Calculated properties

At the harmonic transition-state theory on r²SCAN+rVV10//rev-vdW-DF2 level, the surface reaction IrO(hfac)(ads) → IrO(ads) + hfac(ads) on Ir(100) (hfac: hexafluoroacetylacetonate) (remark: the same calculation in rev-vdW-DF2 missed its lab check on barriers; the saddle is mainly another motion than the bond's breaking) shows a lg(k_fwd/s⁻¹) at 200 °C of 7.6, a lg(k_fwd/s⁻¹) at 300 °C of 8.5, a lg(k_fwd/s⁻¹) at 400 °C of 9.2 and a log10(k_rev/s⁻¹) at 300 °C, per site at unit coverages of -1.6. At the harmonic transition-state theory on r²SCAN+rVV10//rev-vdW-DF2 level, the reaction Al(CH3CH(CH2)CH3)(acac)* → Al(CH3CH(CH2)CH3)* + acac* on Al/Cu-terminated θ-CuAl2(101) (acac: acetylacetonate) (remark: the same calculation in rev-vdW-DF2 missed its lab check on barriers) shows a lg(k_fwd/s⁻¹) at 200 °C of 0.6, a lg(k_fwd/s⁻¹) at 300 °C of 3.1, a lg(k_fwd/s⁻¹) at 400 °C of 4.9 and a log10(k_rev/s⁻¹) at 300 °C, per site at unit coverages of 7.0. At the harmonic transition-state theory on RPBE//rev-vdW-DF2 level, c-[CCH(O)CH2CH2CCHCHCH]* → CHCHCCH(O)CH2CH2CCH* on Rh(100) shows a lg(k_fwd/s⁻¹) at 200 °C of 5.2, a lg(k_fwd/s⁻¹) at 300 °C of 6.6, a lg(k_fwd/s⁻¹) at 400 °C of 7.7 and a log10(k_rev/s⁻¹) at 300 °C of 2.0. At the harmonic transition-state theory on optB88-vdW//rev-vdW-DF2 level, the reaction Ti(N(CH3)2)2Cl2* → Ti(CH3NCH2)(N(CH3)2)Cl2* + H* on Al-terminated Al3Ti(110) precovered with 2.9 N(CH3)2 per nm² (surface cell area 1.4 nm²) (remark: the same calculation in rev-vdW-DF2 missed its lab check on clean surfaces' barriers; the layer rearranges into a higher form than its reference, and a lower one may exist; the program warned about an electronic state; may be too fast, as any rise to the separated fragments isn't counted) shows a lg(k_fwd/s⁻¹) at 200 °C of 0.6, a lg(k_fwd/s⁻¹) at 300 °C of 2.8 and a lg(k_fwd/s⁻¹) at 400 °C of 4.3. At the harmonic transition-state theory on RPBE//rev-vdW-DF2 level, I transfer from adsorbed CH3I to the Mo/Si-terminated tetragonal MoSi2(110) surface to give CH3* and I* shows a lg(k_fwd/s⁻¹) at 200 °C of 4.1, a lg(k_fwd/s⁻¹) at 300 °C of 5.6, a lg(k_fwd/s⁻¹) at 400 °C of 6.6, a log10(k_rev/s⁻¹) at 300 °C, per site at unit coverages of -0.7 and a base-10 logarithm of the reactive sticking coefficient at 300 °C of -7.1. At the harmonic transition-state theory on RPBE//rev-vdW-DF2 level, the reaction SiH2Cl2* → SiH2Cl* + Cl* on Si-terminated TaSi2(10-12) precovered with 3.9 N(CH3)2 per nm² (1.53 nm² cell) (remark: an adsorbed state may be short-lived; it may split as it lands; the layer rearranges into a higher form than its reference, and a lower one may exist; further bonds break past the saddle; the reactant is unbound in this method, so this means little) shows a lg(k_fwd/s⁻¹) at 200 °C of -6.3, a lg(k_fwd/s⁻¹) at 300 °C of -3.3 and a lg(k_fwd/s⁻¹) at 400 °C of -1.2. According to harmonic transition-state theory on optB88-vdW//rev-vdW-DF2, H abstraction, Mo((CH3)3CN)2(N(CH3)2)2(ads) → Mo((CH3)3CN)2(CH3NCH2)(N(CH3)2)(ads) + H(ads), on Mo(321) with 5.4 Al atoms/nm² preadsorbed (surface cell area 1.67 nm²) (remark: the same calculation in rev-vdW-DF2 missed its lab check on clean surfaces' barriers; may be too fast, as any rise to the separated fragments isn't counted) has a lg(k_fwd/s⁻¹) at 200 °C of 8.9, a lg(k_fwd/s⁻¹) at 300 °C of 9.7, a lg(k_fwd/s⁻¹) at 400 °C of 10.3 and a base-10 logarithm of the reactive sticking coefficient at 300 °C of 0.0. At the harmonic transition-state theory on RPBE//rev-vdW-DF2 level, the decomposition of adsorbed Al(N(CH3)2)Cl2 to adsorbed AlCl2 and N(CH3)2 on aluminum-terminated Ni2Al3(10-11) shows a lg(k_fwd/s⁻¹) at 200 °C of 4.5, a lg(k_fwd/s⁻¹) at 300 °C of 6.1, a lg(k_fwd/s⁻¹) at 400 °C of 7.3, a log10(k_rev/s⁻¹) at 300 °C, per site at unit coverages of 6.5 and a base-10 logarithm of the reactive sticking coefficient at 300 °C of 0.0. According to harmonic transition-state theory on RPBE//rev-vdW-DF2, the reaction Ru(PhEt)* → Ru(cyclo[C(CH2CH2)CHCHCHCHCH])* + H* on Ru(10-15) precovered with 13.3 O per nm² (1.35 nm² cell, PhEt: ethylbenzene) (remark: the surface itself rearranges; the search may have missed a lower arrangement of the layer) has a lg(k_fwd/s⁻¹) at 200 °C of -14.7, a lg(k_fwd/s⁻¹) at 300 °C of -10.1 and a lg(k_fwd/s⁻¹) at 400 °C of -6.9. At the harmonic transition-state theory on rev-vdW-DF2 level, the reaction Ni(tmeda)Cl* + Al(CH3)3Cl* → Ni(tmeda)(CH3)Cl* + Al(CH3)2Cl* on Al-terminated NiAl(100) (tmeda: tetramethylethylenediamine) (remark: this method missed its lab check on barriers; a bond is so stretched that an adsorbate may be little more than its pieces; close to its periodic image, so may depend on the cell's size; the barrier may be far too high, as the path may not begin at the reactant's lowest pose; only an estimate, as no saddle converged) shows a log10 k_fwd (s⁻¹ per site, unit coverages) at 200 °C of 4.2, a log10 k_fwd (s⁻¹ per site, unit coverages) at 300 °C of 5.8, a log10 k_fwd (s⁻¹ per site, unit coverages) at 400 °C of 6.9 and a log10(k_rev/s⁻¹) at 300 °C, per site at unit coverages of 7.7. At the harmonic transition-state theory on r²SCAN+rVV10//rev-vdW-DF2 level, the splitting of adsorbed CH3NH into adsorbed CH2NH and one hydrogen adatom on the silicon-terminated (210) face of HfSi (axis lengths b < c < a) (remark: the same calculation in rev-vdW-DF2 missed its lab check on barriers) shows a lg(k_fwd/s⁻¹) at 200 °C of 4.2, a lg(k_fwd/s⁻¹) at 300 °C of 5.8, a lg(k_fwd/s⁻¹) at 400 °C of 6.9 and a log10(k_rev/s⁻¹) at 300 °C, per site at unit coverages of 6.5. At the harmonic transition-state theory on rev-vdW-DF2 level, the reaction SiCl3F* → SiCl2F* + Cl* on Co/Si-terminated CoSi2(110) (remark: this method missed its lab check on barriers) shows a lg(k_fwd/s⁻¹) at 200 °C of 7.2, a lg(k_fwd/s⁻¹) at 300 °C of 8.0, a lg(k_fwd/s⁻¹) at 400 °C of 8.6, a log10(k_rev/s⁻¹) at 300 °C, per site at unit coverages of 0.3 and a base-10 logarithm of the reactive sticking coefficient at 300 °C of -4.9. At the harmonic transition-state theory on r²SCAN+rVV10//rev-vdW-DF2 level, the reaction Zr(CH3)Cp2Cl* → ZrCp2Cl* + CH3* on Al-terminated D023-ZrAl3(110) (remark: the same calculation in rev-vdW-DF2 missed its lab check on barriers; only an estimate, as no saddle converged) shows a lg(k_fwd/s⁻¹) at 200 °C of 6.4, a lg(k_fwd/s⁻¹) at 300 °C of 7.4, a lg(k_fwd/s⁻¹) at 400 °C of 8.2 and a log10(k_rev/s⁻¹) at 300 °C, per site at unit coverages of 2.1. At the harmonic transition-state theory on r²SCAN+rVV10//rev-vdW-DF2 level, SiH3Cl(ads) → SiH3(ads) + Cl(ads) on NbSi2(10-12) (Si termination, Br precoverage 6.5 nm⁻²) (surface cell area 1.53 nm²) (remark: the same calculation in rev-vdW-DF2 missed its lab check on clean surfaces' barriers; the surface itself rearranges; only an estimate, as no saddle converged) shows a lg(k_fwd/s⁻¹) at 200 °C of -0.5, a lg(k_fwd/s⁻¹) at 300 °C of 1.4, a lg(k_fwd/s⁻¹) at 400 °C of 2.8, a log10(k_rev/s⁻¹) at 300 °C, per site at unit coverages of 4.6 and a log10 of the reactive uptake coefficient at 300 °C, excluding site blocking by the layer of -11.5. At the harmonic transition-state theory on rev-vdW-DF2 level, the reaction Al(CH3CH(CH2)CH3)(hfac)* → Al(CH3CH(CH2)CH3)* + hfac* on Al/Cu-terminated η2-CuAl(001) (axes b < c < a) (hfac: hexafluoroacetylacetonate) (remark: this method missed its lab check on barriers; a lower path, on which other bonds change too, may exist; further bonds break past the saddle) shows a lg(k_fwd/s⁻¹) at 200 °C of -5.3, a lg(k_fwd/s⁻¹) at 300 °C of -1.9, a lg(k_fwd/s⁻¹) at 400 °C of 0.5 and a log10(k_rev/s⁻¹) at 300 °C, per site at unit coverages of 7.9. According to harmonic transition-state theory on r²SCAN+rVV10//rev-vdW-DF2, the reaction AlCl3* → AlCl2* + Cl* on Al-terminated RuAl(100) precovered with 2.5 acac per nm² (1.61 nm² cell, acac: acetylacetonate) (remark: the same calculation in rev-vdW-DF2 missed its lab check on clean surfaces' barriers; the saddle has no imaginary mode on a rigid slab; may be too fast, as any rise to the separated fragments isn't counted) has a lg(k_fwd/s⁻¹) at 200 °C of 2.7, a lg(k_fwd/s⁻¹) at 300 °C of 4.4 and a lg(k_fwd/s⁻¹) at 400 °C of 5.7. According to harmonic transition-state theory on rev-vdW-DF2, the elementary step NH2* + O* → NH* + OH* on Si/Ti-terminated Ti5Si3(0001) (remark: this method missed its lab check on barriers; the program warned about an electronic state; an adsorbed atom has sunk below the surface; a much lower path may exist) has a log10 k_fwd (s⁻¹ per site, unit coverages) at 200 °C of -14.7, a log10 k_fwd (s⁻¹ per site, unit coverages) at 300 °C of -9.9 and a log10 k_fwd (s⁻¹ per site, unit coverages) at 400 °C of -6.6. At the harmonic transition-state theory on RPBE//rev-vdW-DF2 level, the reaction SiH2SiH2* → 2 SiH2* on Ni-terminated δ-Ni2Si(100) (axes b < a < c) precovered with 2.9 PF3 per nm² (surface cell area 1.05 nm²) (remark: the layer rearranges into a higher form than its reference, and a lower one may exist; an earlier saddle may be higher) shows a lg(k_fwd/s⁻¹) at 200 °C of 1.4, a lg(k_fwd/s⁻¹) at 300 °C of 3.5, a lg(k_fwd/s⁻¹) at 400 °C of 4.9 and a log10(k_rev/s⁻¹) at 300 °C, per site at unit coverages of 4.9. According to harmonic transition-state theory on rev-vdW-DF2, the reaction Hf(NH2)F* → Hf(NH2)* + F* on Hf/N-terminated HfN(100) (remark: this method missed its lab check on barriers) has a lg(k_fwd/s⁻¹) at 200 °C of -4.8, a lg(k_fwd/s⁻¹) at 300 °C of -1.7, a lg(k_fwd/s⁻¹) at 400 °C of 0.4 and a log10(k_rev/s⁻¹) at 300 °C, per site at unit coverages of 6.8. According to harmonic transition-state theory on rev-vdW-DF2, the surface reaction Mo(NH2)(PF3)(ads) → Mo(NH2)(ads) + PF3(ads) on Mo/N-terminated β-Mo2N(001) (remark: this method missed its lab check on barriers; further bonds break past the saddle) has a lg(k_fwd/s⁻¹) at 200 °C of 8.5, a lg(k_fwd/s⁻¹) at 300 °C of 9.3, a lg(k_fwd/s⁻¹) at 400 °C of 9.9 and a log10(k_rev/s⁻¹) at 300 °C, per site at unit coverages of 13.1. According to harmonic transition-state theory on RPBE//rev-vdW-DF2, the step MoF* → Mo* + F* on the Si-terminated Mo3Si(110) surface with a Si precoverage of 14.8 nm⁻² (surface cell area 1.35 nm²) (remark: the surface itself rearranges; the layer has a lower arrangement that the search missed; the barrier may be too high, as the path starts above the reactants' lowest state; the saddle has no imaginary mode on a rigid slab; a lower path, on which other bonds change too, may exist) has a lg(k_fwd/s⁻¹) at 200 °C of 1.7, a lg(k_fwd/s⁻¹) at 300 °C of 3.5 and a lg(k_fwd/s⁻¹) at 400 °C of 4.8. At the harmonic transition-state theory on rev-vdW-DF2 level, the reaction Si2H6* → SiH3SiH2* + H* on Co/Si-terminated CoSi(100) precovered with 3.4 CO per nm² (1.17 nm² cell) (remark: this method missed its lab check on clean surfaces' barriers; it may split as it lands; no saddle was found on the path) shows a lg(k_fwd/s⁻¹) at 200 °C of 13.0, a lg(k_fwd/s⁻¹) at 300 °C of 13.1 and a lg(k_fwd/s⁻¹) at 400 °C of 13.1. At the harmonic transition-state theory on r²SCAN+rVV10//rev-vdW-DF2 level, the reaction SiHCl3* → SiHCl2* + Cl* on Si-terminated MnP-type RhSi(011) (axes b < a < c) precovered with 10.1 F per nm² (surface cell area 1.58 nm²) (remark: the same calculation in rev-vdW-DF2 missed its lab check on clean surfaces' barriers; the surface itself rearranges; the layer rearranges into a lower form than its reference; the layer has a lower arrangement that the search missed; counts from the reactant's rearranged layer; the top may be too high, as its layer is in a higher form than the reactant's; may include a further rebuilding of the surface) shows a lg(k_fwd/s⁻¹) at 200 °C of -9.3, a lg(k_fwd/s⁻¹) at 300 °C of -5.6 and a lg(k_fwd/s⁻¹) at 400 °C of -3.0. At the harmonic transition-state theory on optB88-vdW//rev-vdW-DF2 level, AlI3* → AlI2* + I* on Al-precovered Al/Co-terminated CoAl(110) (14.3 Al/nm²) (surface cell area 0.91 nm²) (remark: the same calculation in rev-vdW-DF2 missed its lab check on clean surfaces' barriers; may be too fast, as any rise to the separated fragments isn't counted) shows a lg(k_fwd/s⁻¹) at 200 °C of 12.0, a lg(k_fwd/s⁻¹) at 300 °C of 12.1, a lg(k_fwd/s⁻¹) at 400 °C of 12.2 and a base-10 logarithm of the reactive sticking coefficient at 300 °C of 0.0. According to harmonic transition-state theory on rev-vdW-DF2, the reaction SiH3CH3* → SiH2CH3* + H* on Si-terminated IrSi(011) (axes b < a < c) precovered with 2.5 CH2CHCH2 per nm² (1.57 nm² cell) (remark: this method missed its lab check on clean surfaces' barriers) has a lg(k_fwd/s⁻¹) at 200 °C of 9.1, a lg(k_fwd/s⁻¹) at 300 °C of 9.4, a lg(k_fwd/s⁻¹) at 400 °C of 9.7 and a log10(k_rev/s⁻¹) at 300 °C, per site at unit coverages of -6.1. According to harmonic transition-state theory on rev-vdW-DF2, the dissociation of adsorbed WOF3 into adsorbed WOF2 and F on O-covered, Si-terminated tetragonal WSi2(112) (12.9 O nm⁻²) (surface cell area 1.24 nm²) (remark: this method missed its lab check on clean surfaces' barriers; the surface itself rearranges; the layer rearranges into a higher form than its reference, and a lower one may exist; may include a further rebuilding of the surface; may be too fast, as any rise to the separated fragments isn't counted; a reactant or product has no intact minimum; further bonds break past the saddle) has a lg(k_fwd/s⁻¹) at 200 °C of 12.3, a lg(k_fwd/s⁻¹) at 300 °C of 12.4 and a lg(k_fwd/s⁻¹) at 400 °C of 12.4. At the harmonic transition-state theory on RPBE//rev-vdW-DF2 level, the elementary step CH2C(O)CHC(O)O* + * → CH2C(O)CHCO* + O* on Pt(111) shows a lg(k_fwd/s⁻¹) at 200 °C of -2.9, a lg(k_fwd/s⁻¹) at 300 °C of -0.1, a lg(k_fwd/s⁻¹) at 400 °C of 1.8 and a log10(k_rev/s⁻¹) at 300 °C, per site at unit coverages of 2.9. At the harmonic transition-state theory on rev-vdW-DF2 level, AlCl3* → AlCl2* + Cl* on Br-precovered Al/Sc-terminated Al3Sc(111) (7.7 Br/nm²) (surface cell area 1.16 nm²) (remark: this method missed its lab check on clean surfaces' barriers; the saddle has no imaginary mode on a rigid slab; may be too fast, as any rise to the separated fragments isn't counted) shows a lg(k_fwd/s⁻¹) at 200 °C of -0.9, a lg(k_fwd/s⁻¹) at 300 °C of 1.3, a lg(k_fwd/s⁻¹) at 400 °C of 2.9 and a log10 of the reactive uptake coefficient at 300 °C, excluding site blocking by the layer of -9.9.